Task: estimate the r²SCAN result for AlB5N6 (space group P-62m) (-1.5% uniaxial strain along [1-100]).
Answer: calculated band gap 4.4 eV